Calculated properties

Pb$_{2}$ZrNbO$_{6}$ (lead zirconium niobium oxide) [P4/mmm, no. 123], uniaxial strain ∥ [001]: +3% | PBEsol | mean strain normal to the load axis -0.684 %
ZrWMo$_{4}$N$_{6}$ (zirconium tungsten molybdenum nitride) [P3m1, no. 156], uniaxial strain ∥ [1$\bar{1}$00]: -3% | r2SCAN | mean strain normal to the load axis 0.749 %
wurtzite CdTe [P6$_{3}$mc, no. 186], uniaxial strain ∥ [1$\bar{1}$00]: +0.5% | PBEsol | mean strain normal to the load axis -0.171 %
CoAg3Cu2Sn6 [P-3m1], +1% uniaxial strain along [11-20] | PBEsol | mean strain normal to the load axis -0.404 %
intermetallic MnFe$_{2}$Ni$_{9}$ [P$\bar{3}$m1, no. 164], uniaxial strain ∥ [1$\bar{1}$00]: +0.75% | PBEsol | mean strain normal to the load axis -0.203 %
Pb3 S1 Te2 [I4/mmm, no. 139], uniaxial strain ∥ [001]: +1.2% | PBEsol | mean strain normal to the load axis -0.084 %
Li$_{3}$N (lithium nitride) [P6/mmm, no. 191], uniaxial strain ∥ [0001]: +1% | PBEsol | mean strain normal to the load axis -0.044 %
Cs3ZnCl5 [I4/mcm], +1.5% uniaxial strain along [110] | PBEsol | mean strain normal to the load axis -0.343 %
intermetallic RhCo [P$\bar{3}$m1, no. 164], uniaxial strain ∥ [11$\bar{2}$0]: +0.5% | PBE | mean strain normal to the load axis -0.136 %
C1 Pb1 Sn1 Te1 [R3m, no. 160], uniaxial strain ∥ [11$\bar{2}$0]: +2% | rev-vdW-DF2 | mean strain normal to the load axis -0.659 %
ordered Hf$_{0.5}$Zr$_{0.5}$Se$_{2}$ [I$\bar{4}$m2, no. 119], uniaxial strain ∥ [001]: -3% | PBEsol | mean strain normal to the load axis 0.160 %
Si2GeSn [P-4m2], -1% uniaxial strain along [001] | r2SCAN | mean strain normal to the load axis 0.288 %
wurtzite AlN [P63mc], -0.5% uniaxial strain along [1-100] | PBEsol | mean strain normal to the load axis 0.128 %
LiPt6Pd [P4/mmm], -1% uniaxial strain along [001] | PBE | mean strain normal to the load axis 0.378 %
Cl1 Ni3 P1 Sn2 [R3m, no. 160], uniaxial strain ∥ [11$\bar{2}$0]: -2% | PBE | mean strain normal to the load axis 0.609 %
Ba1 Fe2 O8 P2 [P$\bar{1}$, no. 2], uniaxial strain ∥ [010]: +0.8% | r2SCAN (remark: doubtful: the cell's symmetry or starting geometry may have kept it from a lower structure) | mean strain normal to the load axis -0.139 %
Al1 B5 N6 [P3m1, no. 156], uniaxial strain ∥ [1$\bar{1}$00]: -2% | PBE | mean strain normal to the load axis 0.262 %
Bi1 Sb1 Tl2 [P4/mmm, no. 123], uniaxial strain ∥ [001]: +1% | PBEsol | mean strain normal to the load axis -0.317 %
C6 Si5 Sn1 [P3m1, no. 156], uniaxial strain ∥ [0001]: +0.8% | PBE | mean strain normal to the load axis -0.082 %
W4S5Te3 [P3m1], +2% uniaxial strain along [1-100] | PBE+D3(BJ) | mean strain normal to the load axis -0.390 %
BaSrTi$_{2}$O$_{6}$ (barium strontium titanium oxide) [P4/mmm, no. 123], uniaxial strain ∥ [110]: -1.6% | PBEsol | mean strain normal to the load axis 0.393 %
ordered Mg$_{0.4}$Zn$_{0.6}$O [R3m, no. 160], uniaxial strain ∥ [0001]: -1% | PBE | mean strain normal to the load axis 0.282 %
ordered Sn$_{0.25}$Si$_{0.625}$Ge$_{0.125}$ [P3m1, no. 156], uniaxial strain ∥ [11$\bar{2}$0]: +0.5% | r2SCAN | mean strain normal to the load axis -0.102 %
Hf1 S3 Se1 Sn1 [P3m1, no. 156], uniaxial strain ∥ [1$\bar{1}$00]: +2.4% | rev-vdW-DF2 | mean strain normal to the load axis -0.549 %
Cu2 In2 S1 Se3 [C2, no. 5], uniaxial strain ∥ [010]: +1.6% | PBE (remark: doubtful) | mean strain normal to the load axis -0.589 %
S1 Se1 Te2 Zr2 [P3m1, no. 156], uniaxial strain ∥ [1$\bar{1}$00]: -2% | PBE+D3(BJ) | mean strain normal to the load axis 0.745 %
NbHfPb₂O₆ [#123], -0.5% uniaxial strain along [001] | PBEsol | mean strain normal to the load axis 0.125 %
intermetallic Nb$_{3}$W$_{2}$Mo [P3m1, no. 156], uniaxial strain ∥ [11$\bar{2}$0]: -1.6% | PBE | mean strain normal to the load axis 0.586 %
α-quartz SiO$_{2}$ [P3$_{2}$21, no. 154], uniaxial strain ∥ [0001]: -3.6% | PBE | mean strain normal to the load axis 0.469 %
intermetallic WNbAl$_{10}$ [P312, no. 149], uniaxial strain ∥ [0001]: -3% | PBEsol | mean strain normal to the load axis 0.780 %
AgNO3 [R3c], +2% uniaxial strain along [0001] | PBEsol | mean strain normal to the load axis -0.633 %
NiAs-type SnCu, uniaxial strain ∥ [0001]: -3% | PBEsol | mean strain normal to the load axis 0.751 %